Computed values

Ti2Al3 (space group Fdd2) by r2SCAN => density 3.67 g cm⁻³, energy above the lowest-energy combination of other phases 44 meV atom⁻¹, cohesive energy per atom 4.45 eV/atom, total density of states (TDOS) at EF 0.50 per eV per atom
CsZnPSe4 (space group I222, orthorhombic) by r2SCAN+rVV10 => density 3.97 g cm⁻³, energy above the lowest-energy combination of other phases 49 meV atom⁻¹, cohesive energy per atom 3.09 eV/atom
ReFeB (space group Pnma, orthorhombic) by r2SCAN => density 13.57 g cm⁻³, cohesive energy per atom 6.34 eV/atom, total density of states (TDOS) at EF 0.444 per eV per atom
Li4BaSn4Te7 (space group P-3m1) by r2SCAN => density 5.22 g cm⁻³, energy above the lowest-energy combination of other phases 42 meV atom⁻¹, cohesive energy per atom 3.13 eV/atom
SrIn2 (space group P63/mmc) by r2SCAN => density 5.90 g cm⁻³, energy above the lowest-energy combination of other phases -101 meV atom⁻¹, cohesive energy per atom 2.82 eV/atom, total density of states (TDOS) at EF 0.11 per eV per atom
NaSnS2 (space group R-3m) by r2SCAN+rVV10 => density 3.95 g cm⁻³, energy above the lowest-energy combination of other phases 88 meV atom⁻¹, cohesive energy per atom 3.52 eV/atom, total density of states (TDOS) at EF 0.55 per eV per atom
Cs2Na2HgSe2 (space group P3m1, trigonal) by r2SCAN => density 3.93 g cm⁻³, energy above the lowest-energy combination of other phases 155 meV atom⁻¹, cohesive energy per atom 2.27 eV/atom
Sc2TcAg2 (space group I4/mmm, tetragonal) by r2SCAN => density 7.44 g cm⁻³, energy above the lowest-energy combination of other phases 29 meV atom⁻¹
SnTa2Se4 (space group R-3m, rhombohedral) by r2SCAN+rVV10 => density 8.29 g cm⁻³, energy above the lowest-energy combination of other phases 7 meV atom⁻¹, cohesive energy per atom 5.22 eV/atom, total density of states (TDOS) at EF 0.58 per eV per atom
Ag2TeS3 (space group Cc, monoclinic) by r2SCAN+rVV10 => density 5.39 g cm⁻³, energy above the lowest-energy combination of other phases -5 meV atom⁻¹, cohesive energy per atom 3.10 eV/atom
CsAu2Zn2 (space group I4/mmm, tetragonal) by r2SCAN+rVV10 => density 9.16 g cm⁻³, energy above the lowest-energy combination of other phases 122 meV atom⁻¹, cohesive energy per atom 2.50 eV/atom, total density of states (TDOS) at EF 0.28 per eV per atom
SrTiTeO6 (space group P312, trigonal) by r2SCAN => density 4.76 g cm⁻³, energy above the lowest-energy combination of other phases -39 meV atom⁻¹, cohesive energy per atom 5.32 eV/atom
Pd2AuTe3Se3 (space group R3, rhombohedral) by r2SCAN+rVV10 => density 8.51 g cm⁻³, energy above the lowest-energy combination of other phases 31 meV atom⁻¹, cohesive energy per atom 3.38 eV/atom, total density of states (TDOS) at EF 0.53 per eV per atom
Li2SrCd3 (space group P6/mmm) by r2SCAN => density 5.12 g cm⁻³, energy above the lowest-energy combination of other phases 33 meV atom⁻¹, cohesive energy per atom 1.62 eV/atom, total density of states (TDOS) at EF 0.61 per eV per atom
FeSbTe (space group P2_1/c, monoclinic) by r2SCAN => density 8.24 g cm⁻³, cohesive energy per atom 3.14 eV/atom; vs experimental value: density = 7.97 g/cm³ (arsenopyrite type, 298 K, X-ray density)
LiGe2Cl3 (space group P-3m1, trigonal) by r2SCAN+D4 => density 2.74 g cm⁻³, energy above the lowest-energy combination of other phases 56 meV atom⁻¹